| formula | space group | method | energy of formation [eV per atom] |
|---|---|---|---|
| NaAsTe2 | P4/mbm | r2SCAN | -0.17 |